- orthorhombic La2Au2Ge3 (lanthanum gold germanide) (Cmcm, #63): DFT-r2SCAN formation energy from the elements -0.78 eV per atom
- tetragonal Sc-Zr-Rh compound ScZr3Rh12 (P4/mmm, #123): DFT-r2SCAN formation energy from the elements -0.71 eV per atom
- orthorhombic Ca-Ni-Sn compound Ca3Ni6Sn5 (Immm, #71): DFT-r2SCAN formation energy from the elements -0.40 eV per atom
- TaNiTe2 (P3m1): r2SCAN+rVV10 formation energy from the elements -0.36 eV per atom
- trigonal NaCdPuCl6 (sodium cadmium plutonium chloride) (P-31c, #163): r2SCAN+rVV10 formation energy from the elements -2.03 eV per atom
- tetragonal Ta-W compound Ta4W (I4/m, #87): DFT-r2SCAN formation energy from the elements -0.05 eV per atom
- orthorhombic WO2 (Pnma): r2SCAN+U formation energy from the elements -1.92 eV per atom; vs expt.: WO2 (P21/c): formation enthalpy = -590 kJ/mol (298 K)
- Hg2Cl5 (C2/c): r2SCAN+rVV10 formation energy from the elements -0.69 eV per atom
- monoclinic NiPd2Te6 (nickel palladium telluride) (C2/m, #12): r2SCAN+rVV10 formation energy from the elements -0.31 eV per atom
- FrYMnSe3 (Cmcm): r2SCAN+rVV10 formation energy from the elements -1.68 eV per atom
- cubic Li-Zr-Ir-Pb compound LiZrIrPb (F-43m, #216): DFT-r2SCAN formation energy from the elements -0.60 eV per atom
- tetragonal Ba-Sr compound Ba11Sr4 (P4_2/mnm, #136): DFT-r2SCAN formation energy from the elements 0.03 eV per atom
- TiCoRhSi (F-43m): DFT-r2SCAN formation energy from the elements -0.79 eV per atom
- monoclinic K2AcNpS4 (potassium actinium neptunium sulfide) (P2/m, #10): r2SCAN+rVV10 formation energy from the elements -2.06 eV per atom
- Pt6Cu5Ga (Immm): DFT-r2SCAN formation energy from the elements -0.29 eV per atom
- triclinic CuBrCl3 (P-1, #2): r2SCAN+rVV10 formation energy from the elements -0.46 eV per atom
- orthorhombic Zn-Ga-Al compound Zn2Ga5Al2 (Ima2, #46): DFT-r2SCAN formation energy from the elements 0.10 eV per atom
- tetragonal Mg-Fe-Ir compound MgFeIr2 (P4/mmm, #123): DFT-r2SCAN formation energy from the elements -0.30 eV per atom
- monoclinic RbLiInBr3 (rubidium lithium indium bromide) (P2_1/m, #11): r2SCAN+rVV10 formation energy from the elements -1.44 eV per atom
- Bi2CuInSe5 (Cmc21): r2SCAN+rVV10 formation energy from the elements -0.41 eV per atom
- orthorhombic K2GeO3 (Cmc2_1, #36): DFT-r2SCAN formation energy from the elements -1.92 eV per atom
- tetragonal TiCs2I5Br (I4mm, #107): r2SCAN+rVV10 formation energy from the elements -1.40 eV per atom
- triclinic NbKCsSeS2 (P-1, #2): r2SCAN+rVV10 formation energy from the elements -1.39 eV per atom
- rhombohedral Sr3CdRhO6 (strontium cadmium rhodium oxide) (R-3c, #167): DFT-r2SCAN formation energy from the elements -2.23 eV per atom